Calculated properties

We ran RPBE//r²SCAN+rVV10 on bare Ag(111) following hydrogen adsorption, 1.2 × 10¹⁴ cm⁻² H added (0.86 nm² surface cell) (remark: r2SCAN+rVV10 missed its lab check on level shifts) and found that its electronic work function is 4.29 eV and its modification-induced work function change, ΔΦ is 0.03 eV.